1. CoAu2CuIn2 (P3m1, no. 156): vdW-DF2 near-Fermi-level density of states (DOS, window half-width ≈ 0.2 eV) 0.627 states/eV per atom, spin polarization near E_F -37.52 %, largest local spin magnetic moment μ_spin 0.630 Bohr magnetons
2. W2FePt9 (P4/mmm, no. 123): PET-OMat-S (machine-learned potential) bulk modulus B 239 GPa
3. BaYSe2Cl (P4/mmm, no. 123): HSE06 E_form -2.21 eV per atom
4. Pb4Hg2Se5Te (P-3m1): r²SCAN mean atomic volume 28.2 Å³ per atom
5. SnPt3S8 (C2/m), +2.4% biaxial strain in the (100) plane, other dimensions held: r²SCAN+rVV10 nearest-neighbor distance averaged over all atoms 2.428 Å, shortest Pt–neighbor distance in the first coordination shell 2.408 Å, longest Pt bond length in the first coordination shell 2.422 Å
6. BiCo2F9 (P321, no. 150): PBEsol mean atomic volume 13.8 Å³ per atom
7. Pd2Cu7Sn3 (Imm2, no. 44): r²SCAN+rVV10 calculated energy gap 0.00 eV
8. Cd2LuSbO6 (C2/m, no. 12): r²SCAN calculated minimum direct band gap 2.217 eV
9. LiCd3Ta2Pd18 (I4mm, no. 107): PET-OMAD-S (machine-learned potential) shear modulus (VRH average) 62.42 GPa, Hill-averaged Young's modulus 166.8 GPa, elastic stiffness coefficient c11 282.5 GPa, elastic stiffness coefficient c12 90.64 GPa, elastic stiffness coefficient c13 142.7 GPa, elastic stiffness coefficient c33 209.9 GPa
10. SnPb2Si13 (P-42m): GFN1-xTB (tight binding) elastic stiffness coefficient c44 35.24 GPa, Poisson's ratio (Hill) 0.317, longitudinal sound velocity v_l (polycrystalline) 5.454 km/s, v_t (polycrystal) 2.824 km/s, Debye temperature from elastic constants 323.7 K
11. Hf2Mn3Ir (R-3m), spins parallel: PBEsol near-Fermi-level density of states (DOS, window half-width ≈ 0.2 eV) 1.196 states/eV per atom, spin polarization near E_F -1.45 %, largest local spin magnetic moment μ_spin 0.686 Bohr magnetons
12. Na4ZnP2 (R-3m): r²SCAN average electron effective mass 0.24 m_0